Computed values

crystal  case  theory  remark  ⁶⁷Zn isotropic hyperfine interaction A_iso [MHz]  Zn-67 anisotropic HFCC A_dip (A∥ = A_iso + 2A_dip) [MHz]
B4 zinc monoxide  N_O-Vac_Zn, charge 0, spin 1/2, about C1 symmetry, nucleus: Zn with 4 O at 1.94 to 2.06 Å, 2.89 Å from the atom with the most spin  HSE06  this charge is never the stable one; the isotropic part lacks core polarization  0.40  0.72